Compound; Symmetry; Case; Theory; Remark; Workfunction [eV]
damiaoite (PtIn2); -; (311)-oriented surface, 3.8 Å slab; r2SCAN; -; 3.90
FeCoNi; P4/mmm; (110) surface, 6.9 Å film; PBEsol; -; 4.79
L10 CoNi; P4/mmm; (110) surface, 10.3 Å film; PBEsol; -; 4.89
Ti2NbMoC4(11-20) slab; R-3m; 7.7 Å slab; LDA; -; 3.92
Y6AlSb2; P-62m; (10-10) surface, 7.1 Å film; HSEsol; -; 3.07
TiMoSn(110) slab; I4/mmm; 8.9 Å slab; LDA; -; 4.75
SrAu2Ga(11-20) slab; P63/mmc; 11.3 Å slab; PBEsol; -; 3.70
FrSnAs; P63mc; (10-10) surface, 11.0 Å film; r2SCAN; -; 2.62
ZrS; P4/nmm; (100) surface, 5.4 Å film; HSE06; doubtful: the cell's symmetry or starting geometry may have kept it from a lower structure; 3.47
La2Rh2Au(110) slab; Cmmm; 11.4 Å slab; PBEsol; -; 2.66
TaNb2Mo2Si10(001) slab; Fmmm; 11.4 Å slab; optB88-vdW; -; 4.10
Ta4Mo(101) slab; I4/mmm; 9.5 Å slab; r2SCAN; -; 3.67
Y5Bi4S(110) slab; I4/m; 6.8 Å slab; PBEsol; -; 3.97
Fe3S(100) slab; I-4; 8.9 Å slab; r2SCAN; doubtful; 4.40
RuRh(0001) slab; P-3m1; 17.1 Å slab; r2SCAN; -; 5.06
Ir2Ni3(10-11) slab; R-3m; 9.1 Å slab; PBEsol; -; 5.12
Sc4RuZnGa2(10-10) slab; R-3m; 4.0 Å slab; r²SCAN+SOC; -; 3.42
BaSr2Cu; -; (11-20) surface slab, ca. 9 Å thick, in the ordered crystal's own setting, outermost Ba sites occupied by K; PBEsol; -; 2.49
Ni2CuAl5(11-20) slab; R3m; 5.6 Å slab; PBEsol; -; 4.34
Ti3Nb2Ru5(101) slab; P4/mmm; 12.0 Å slab; HISS; -; 3.53
CdSn2Te3(100) slab; I4/mmm; 6.6 Å slab; HSE06; doubtful: this k-mesh is coarse for a metal; 4.37
PdAgZn2(110) slab; Fm-3m; 8.7 Å slab; HISS; -; 4.69
SrCaSi(110) slab; F-43m; 7.8 Å slab; PBEsol; doubtful; 3.14
LaZrPd2Sb2; -; (11-20) surface slab, ~9 Å thick, indexed on the ordered crystal's axes; HSE06; -; 3.65